Computed values

Q: What does HSE06-D3(BJ)//r2SCAN+rVV10 give for the reaction SiHCl(g) + H* → SiH2Cl* (insertion in a surface bond) at a surface Si atom on hydrogen-covered 4H-SiC(0001) (A = 0.98 nm² per surface cell) (remark: not checked against measurements)?
A: The reactant adsorption energy (negative if bound) is -0.63 eV and the reaction energy relative to the separated reactants is -2.21 eV.